Computed values

InS3Sc [Fddd] (spin polarisation off) was studied in r2SCAN meta-GGA, where its calculated band gap equals 1.6 eV.